First-principles data

compound  symmetry  case  method  mean initial-state E$_{B}$(Nb 3d5/2) [eV]  largest initial-state Nb 3d5/2 core-level shift between any two sites [eV]
rhombohedral Nb$_{2}$O$_{3}$F$_{3}$  R-3m  element: Nb  r2SCAN, initial state alone  205.82  0.00